r2SCAN+rVV10 predicts that AlHTe in No. 19 has a D_calc of 4.26 g cm⁻³, a decomposition energy (negative if stable) of 29 meV atom⁻¹ and an E_coh of 3.16 eV atom⁻¹.
r2SCAN+rVV10 gives MoAu3P2 in No. 6 a D_calc of 12.83 g cm⁻³, a decomposition energy (negative if stable) of 40 meV atom⁻¹, an E_coh of 4.34 eV atom⁻¹ and a DOS at EF of 0.23 per eV per atom.
DFT-r2SCAN predicts that Li5Nb2O8 in No. 1 has a D_calc of 3.68 g cm⁻³, a decomposition energy (negative if stable) of 120 meV atom⁻¹ and an E_coh of 5.35 eV atom⁻¹.
DFT-r2SCAN gives Mn2AgAl in Fm-3m a D_calc of 6.39 g cm⁻³, a decomposition energy (negative if stable) of 139 meV atom⁻¹, an E_coh of 3.26 eV atom⁻¹ and a DOS at EF of 0.39 per eV per atom.
r2SCAN+rVV10 predicts that In2SnO2 in No. 57 has a D_calc of 5.87 g cm⁻³, a decomposition energy (negative if stable) of 31 meV atom⁻¹ and an E_coh of 4.13 eV atom⁻¹.
DFT-r2SCAN predicts that HfB in No. 63 has a D_calc of 12.18 g cm⁻³, an E_coh of 7.05 eV atom⁻¹ and a DOS at EF of 0.393 per eV per atom. When HfB (phase not stated) is measured, the density is 12.405 g/cm³ (X-ray density).
r2SCAN+U+rVV10 gives FeWCl6 in No. 8 a D_calc of 3.82 g cm⁻³ and a decomposition energy (negative if stable) of 66 meV atom⁻¹.
DFT-r2SCAN predicts that Ga2SiN3 in No. 26 has a D_calc of 5.04 g cm⁻³, a decomposition energy (negative if stable) of 84 meV atom⁻¹ and an E_coh of 4.90 eV atom⁻¹.
DFT-r2SCAN predicts that ScZr4Ti3Fe16 in P3m1 has a D_calc of 6.99 g cm⁻³, a decomposition energy (negative if stable) of 8 meV atom⁻¹, an E_coh of 5.01 eV atom⁻¹ and a DOS at EF of 0.47 per eV per atom.
r2SCAN+rVV10 predicts that MgZrSnO4 in No. 14 has a D_calc of 5.46 g cm⁻³, a decomposition energy (negative if stable) of 93 meV atom⁻¹ and an E_coh of 6.06 eV atom⁻¹.
r2SCAN+rVV10 gives PdCuP in No. 189 a D_calc of 8.31 g cm⁻³, an E_coh of 4.23 eV atom⁻¹ and a DOS at EF of 0.329 per eV per atom.
DFT-r2SCAN gives MgFe7V4O16 in No. 10 a D_calc of 4.96 g cm⁻³, a decomposition energy (negative if stable) of -3 meV atom⁻¹, an E_coh of 5.61 eV atom⁻¹ and a DOS at EF of 0.13 per eV per atom.
DFT-r2SCAN gives Mn3Al2Si4 in No. 63 a D_calc of 4.74 g cm⁻³, a decomposition energy (negative if stable) of 27 meV atom⁻¹, an E_coh of 4.21 eV atom⁻¹ and a DOS at EF of 0.24 per eV per atom.
r2SCAN+rVV10 predicts that ZrMoO5 in No. 2 has a D_calc of 5.25 g cm⁻³, a decomposition energy (negative if stable) of 50 meV atom⁻¹ and an E_coh of 6.53 eV atom⁻¹.
DFT-r2SCAN gives Al3C2N in No. 194 a D_calc of 3.03 g cm⁻³, a decomposition energy (negative if stable) of 98 meV atom⁻¹ and an E_coh of 5.71 eV atom⁻¹.
DFT-r2SCAN predicts that K2Li2Ti3Te6 in No. 166 has a D_calc of 4.57 g cm⁻³, a decomposition energy (negative if stable) of 65 meV atom⁻¹, an E_coh of 3.50 eV atom⁻¹ and a DOS at EF of 0.29 per eV per atom.
r2SCAN+rVV10 gives B6As in R-3m a D_calc of 3.61 g cm⁻³ and an E_coh of 6.05 eV atom⁻¹. As measured, it has a density of 3.59 g/cm³ (boron carbide type, rhombohedral, 300 K, pycnometric).
DFT-r2SCAN gives GeV2S4 in No. 164 a D_calc of 3.80 g cm⁻³, a decomposition energy (negative if stable) of 44 meV atom⁻¹ and an E_coh of 4.52 eV atom⁻¹.
DFT-r2SCAN gives Zn2HfGeO6 in No. 61 a D_calc of 6.26 g cm⁻³, a decomposition energy (negative if stable) of 63 meV atom⁻¹ and an E_coh of 5.33 eV atom⁻¹.
r2SCAN+rVV10 predicts that CuInXeBr4 in No. 147 has a D_calc of 4.79 g cm⁻³, a decomposition energy (negative if stable) of 21 meV atom⁻¹ and an E_coh of 2.50 eV atom⁻¹.
DFT-r2SCAN gives Ta4B3 in No. 63 a D_calc of 14.67 g cm⁻³, a decomposition energy (negative if stable) of 14 meV atom⁻¹, an E_coh of 7.97 eV atom⁻¹ and a DOS at EF of 0.21 per eV per atom.
DFT-r2SCAN predicts that Ba4CoFeN4 in No. 176 has a D_calc of 5.16 g cm⁻³, a decomposition energy (negative if stable) of 122 meV atom⁻¹ and an E_coh of 4.23 eV atom⁻¹.
DFT-PBEsol predicts that Nb16CrAl7C8 in P-6m2 has a D_calc of 6.60 g cm⁻³ and a DOS at EF of 0.47 per eV per atom.
r2SCAN+rVV10 predicts that Sr3PbTe4 in No. 221 has a D_calc of 5.58 g cm⁻³, a decomposition energy (negative if stable) of 6 meV atom⁻¹ and an E_coh of 4.00 eV atom⁻¹.
DFT-r2SCAN predicts that V2ZnSi3 in No. 5 has a D_calc of 5.44 g cm⁻³, a decomposition energy (negative if stable) of 80 meV atom⁻¹, an E_coh of 4.47 eV atom⁻¹ and a DOS at EF of 0.55 per eV per atom.
r2SCAN+rVV10 predicts that Rb2CrS2 in Immm has a D_calc of 3.55 g cm⁻³, a decomposition energy (negative if stable) of -15 meV atom⁻¹ and an E_coh of 3.48 eV atom⁻¹.
r2SCAN+rVV10 gives RbCaScS3 in No. 11 a D_calc of 3.14 g cm⁻³, a decomposition energy (negative if stable) of 86 meV atom⁻¹ and an E_coh of 4.83 eV atom⁻¹.
r2SCAN+rVV10 predicts that Ti2V3P5 in P63/mmc has a D_calc of 4.54 g cm⁻³, a decomposition energy (negative if stable) of 44 meV atom⁻¹, an E_coh of 5.29 eV atom⁻¹ and a DOS at EF of 0.55 per eV per atom.
r2SCAN+U predicts that CaMnAl2O6 in No. 19 has a D_calc of 4.16 g cm⁻³ and a decomposition energy (negative if stable) of 10 meV atom⁻¹.
DFT-r2SCAN predicts that V3Sn2 in No. 166 has a D_calc of 6.98 g cm⁻³, an E_coh of 4.18 eV atom⁻¹ and a DOS at EF of 0.581 per eV per atom.
DFT-r2SCAN predicts that WGaSi in No. 5 has a D_calc of 10.94 g cm⁻³, a decomposition energy (negative if stable) of 60 meV atom⁻¹, an E_coh of 5.29 eV atom⁻¹ and a DOS at EF of 0.42 per eV per atom.
r2SCAN+rVV10 predicts that MgSc2TaS6 in I-4m2 (no spin) has a D_calc of 3.85 g cm⁻³ and an E_coh of 5.46 eV atom⁻¹.